According to PBE+D3(BJ), ordered Ta₀.₅Nb₀.₅SSe in Cm, monoclinic has a theoretical band gap of 0.00 eV. At the PBE level, a Ba dopant on a Na site (14-fold site) in ordered Na₀.₅Li₀.₅C in C2, monoclinic (1 in 6) shows a net spin magnetization integrated over the cell of 0.998 Bohr magnetons and a largest local magnetic moment (spin contribution) of 0.053 Bohr magnetons. At the BLYP level, a neutral Al interstitial in LiAlO2 in P41212 (32-atom cell) shows a theoretical widest gap in the density of states around EF of 1.849 eV and a theoretical energy separation between the highest filled and lowest empty states of 0.460 eV. At the MACE-MPA-0 (machine-learned potential) level, a Zn dopant on a Ga site (site 1 of 3) in ordered Ga₁.₅Al₀.₅O₃ in R3, rhombohedral (1 in 12) shows an energy of substitution of 2.27 eV.